{"formula": "O vacancy with 2 added H near the interface of Al2O3 on As-terminated In0.5Ga0.5As(001)", "case": "1.0 Å into amorphous Al2O3 from interface 1, the upper As-terminated In0.5Ga0.5As(001) face against Al2O3", "xc": "TASK", "remark": "one site in one model; one charge is only metastable; includes a wider rearrangement of the stack; the same calculation in HSE06 missed its lab check", "(0/-1) charge transition level above the VBM of In0.5Ga0.5As [eV]": 1.15}